Simulation summary

crystal; space group; case; functional; remark; a_iso(²⁷Al) [MHz]; ²⁷Al anisotropic hyperfine constant b (A∥ = a + 2b) [MHz]
α-aluminum(III) oxide; R-3c; Y on the Al site adjacent to Cl on the O site (Y_Al–Cl_O), charge +2, spin 1/2, about C1 symmetry, nucleus: Al with 6 O at 1.84 to 1.96 Å, 1.93 Å from the atom with the most spin; PBEsol on HSE06 geometries; the isotropic part lacks core polarization; -11.4; 1.18